Computed values

GGA-PBE gives rock-salt ScN (space group #225) (+1.5% shear strain between [001] and [110]) an average nearest-neighbor distance ⟨dNN⟩ of 2.259 angstrom, a d_min(N–first shell) of 2.259 angstrom and a longest N–X distance (X = first-shell neighbor) of 2.259 angstrom. GGA-PBE gives Hf3WO8 (space group Cmmm) (-1.5% biaxial strain in the (001) plane, other dimensions held) an average nearest-neighbor distance ⟨dNN⟩ of 2.035 angstrom, a d_min(Hf–first shell) of 2.049 angstrom and a longest Hf–X distance (X = first-shell neighbor) of 2.102 angstrom.